At the DFT-r2SCAN level, a neutral Te vacancy defect (site 2 of 3) in a sheet of Bi$_2$Sb$_2$S$_3$Te$_3$ (20-atom cell, from the pure elements) (remark: doubtful: it includes the strain energy of another functional's geometry) shows a ΔE$_f$ of 1.89 eV.
At the DFT-PBE level, a neutral Sn vacancy defect (site 1 of 6) in SiSn (P1) (24-atom cell, Si-rich) (remark: doubtful: it includes the strain energy of another functional's geometry) shows a ΔE$_f$ of 0.89 eV.
According to SCAN, a neutral Si interstitial in SnSi$_2$Ge$_3$ (I$\bar{4}$m2) (54-atom cell, from the pure elements) (remark: doubtful: it includes the strain energy of another functional's geometry) has a ΔE$_f$ of 3.53 eV.
At the DFT-PBEsol level, neutral interstitial O in BiPtY (R3m) (under -1.5% of biaxial strain in the (111) plane, 24-atom cell, from the pure elements) shows a ΔE$_f$ of -1.57 eV.
At the PBE+D3(BJ) level, a neutral O vacancy in O1-NiO2 (P-3m1) (27-atom cell, Ni-rich) shows a ΔE$_f$ of 0.59 eV.
According to DFT-PBE, a neutral Nb vacancy defect in C11b NbSi$_2$ (I4/mmm) (27-atom cell, Si-rich) (remark: doubtful: it includes the strain energy of another functional's geometry) has a ΔE$_f$ of 3.24 eV.
At the DFT-PBE level, a neutral As vacancy defect (site 2 of 4) in AlGa$_5$P$_2$As$_4$ (Pm) (24-atom cell, from the pure elements) (remark: doubtful: it includes the strain energy of another functional's geometry) shows a ΔE$_f$ of 2.61 eV.
According to DFT (LDA), a neutral Sb vacancy (site 2 of 3) in GeBiSb3Te7 (P3m1) (36-atom cell, from the pure elements) has a ΔE$_f$ of 1.71 eV.